Computed values

- α-cristobalite SiO2(101) with 4.9 single silanols per nm², surface O atom (bonded to H and Si, and to La of the adsorbate; 0.1 Å above the adsorbate-free surface's top heavy atom) beside the adsorbed product of the step La-O-H* + HfCl4 → La-O-HfCl3* + HCl (earlier: LaCp3 binds at O-H and loses Cp as CpH, then H2O replaces the grafted group's Cp with OH, releasing CpH (twice)), coverage 0.61 per nm²: HSE06 ΔSCF on r2SCAN+rVV10 geometries (remark: its lab check passed, but had no case like this; the product may have lower forms) O 1s binding energy (referenced to the vacuum level of the adsorbate-free surface, calibrated to one measured line) 539.13 eV, oxygen 1s core-electron binding energy shift (ΔCEBE) from the same level in the substrate 1.18 eV